{"formula": "SnO2", "sg": "P3_121", "case": "(0001) surface plane, 10.4 Å slab", "xc": "PBEsol", "mean distance to the nearest neighbour [Å]": 1.939, "distance between the film's outermost nuclei [Å]": 8.163, "shortest distance between two atoms [Å]": 1.916}